First-principles data

According to DFT-PBEsol, the neutral Ag vacancy (V_Ag) in Ba2Mg3Ag (#166) (vs. pure elements, 24 atoms/cell) has a ΔEf of 0.90 eV.

At the PET-MAD-S 1.6 (machine-learned potential) level, a neutral La vacancy in La2Pd4ZnAl3 (C222) (30-atom cell, from the pure elements) (remark: doubtful) shows a ΔEf of 3.90 eV.

At the MACE-MPA-0 (machine-learned potential) level, the neutral Y vacancy (V_Y) (site 2 of 3) in Y5Sc3As8 (#166) (vs. pure elements, 32 atoms/cell) shows a ΔEf of 5.53 eV.

At the DFT-HSE06 level, a neutral C interstitial in TiPdNi4 (F-43m) (24-atom cell, from the pure elements) (remark: doubtful: it includes the strain energy of another functional's geometry) shows a ΔEf of 1.63 eV.

According to DFT-PBEsol, a neutral O interstitial (O_i) in NbRhP (#62) (vs. pure elements, 24 atoms/cell) has a ΔEf of -0.19 eV.

According to r2SCAN+D3(BJ), a neutral Li interstitial in KLiZnTe2 (I-4m2) (25-atom cell, from the pure elements) has a ΔEf of 1.13 eV.

At the DFT-PBEsol level, a neutral Mg-on-Zr antisite (site 5 of 5) in Mg3HfZr12 (P4/mmm) (32-atom cell, from the pure elements) shows a ΔEf of 0.42 eV.

At the MACE-MPA-0 (machine-learned potential) level, the neutral Hf vacancy (V_Hf) in HfTiSb (#129) (vs. pure elements, 24 atoms/cell) shows a ΔEf of 1.39 eV.